| Formula | Space group | Theory | Magnetic moment per atom [μB per atom] |
|---|---|---|---|
| Hf2Mg3S8Ta2 | #8 | r2SCAN | 0.00 |